When Ga interstitial near the amorphous HfO2/amorphous In3GaZn2O8 interface (0.0 Å into the amorphous In3GaZn2O8 from interface 2, bonded to 4 O at charge +3, bonded to 1 Ga + 3 O at charge +1) is calculated with HSE06 hybrid DFT (remark: one site in one model; this method missed its lab check), the isotropic Ga-69 hyperfine coupling of the atom with the most spin (charge state +2) is 3461.0 MHz.
When interstitial H in the near-interface region of a pseudomorphic Al0.5Ga0.5N/GaN(0001) heterostructure (6.3 Å into Al0.5Ga0.5N off interface 1, where GaN presents its Ga face (0001) to Al0.5Ga0.5N, +1 configuration bonded to 1 Ga + 1 N, -1 configuration bonded to 2 Al + 1 Ga) is calculated with HSE06 hybrid DFT (remark: one site in one model; the H stays a proton, with its electrons on the stack's own atoms; this method missed its lab check), the isotropic Ga-69 hyperfine coupling of the atom with the most spin (charge state 0) is 2144.9 MHz.